DFT results

Q: What does HSE06@PBE give for orthorhombic Pb₂HfSnO₆ (Pmm2) (+3.6% biaxial strain in the (001) plane)?
A: The calculated smallest direct gap is 3.406 eV.

Task: estimate the LDA result for monoclinic ordered Hf₀.₇₅Zr₀.₂₅Se₂ (P2/m) (-0.75% biaxial strain in the (100) plane) (remark: doubtful: the gap is so narrow that the bands may be crossed or inverted).
Answer: calculated smallest direct gap 0.341 eV

Q: What does r2SCAN give for rhombohedral AgCuBr₂ (R-3m)?
A: The calculated smallest direct gap is 0.723 eV.

Task: estimate the PBE result for rhombohedral LiAuTa₂O₆ (R3).
Answer: calculated smallest direct gap 1.786 eV